First-principles data

InAlO3 [R32] / PBEsol+D3(BJ) / calculated largest energy gap near the Fermi level 2.463 eV / calculated HOMO-LUMO gap 2.463 eV